Computed values

PET-MAD-S 1.6 (machine-learned potential) run on Al1 Ga1 N1 P1 (#156) (remark: without LO-TO splitting) finished: highest optical phonon frequency at Γ = 677 cm-1
PET-OMAD-S (machine-learned potential) run on Cd4 S1 Se3 (#8) finished: formation energy from the elements = -0.58 eV atom⁻¹
PBE run on (110)-oriented rutile GeO₂ surface (#136), film 15.9 angstroms in thickness finished: surface formation energy = 0.82 J/m2
PBE+D3(BJ) run on Sn2GeSe6 (C2/m), sheet, 1 layer finished: formation energy from the elements = -0.19 eV atom⁻¹
SevenNet-l3i5 (machine-learned potential) run on Na2 Nb1 O6 Ta1 (#148), neutral sodium-on-niobium antisite defect (Na_Nb), 40-atom supercell, elemental reference states finished: formation energy = 12.12 eV
PBEsol run on Pd3 Pt1 Sr2 (#166) finished: cell volume per atom = 19.6 Å³/atom
PBE run on (100)-oriented Ni1 Si2 Ti1 surface (#31), film 3.8 angstroms in thickness finished: work function φ = 4.52 eV
PBEsol run on In1 O3 Sc1 (#161) finished: elastic stiffness constant C33 = 232.7 GPa, elastic stiffness constant C44 = 72.23 GPa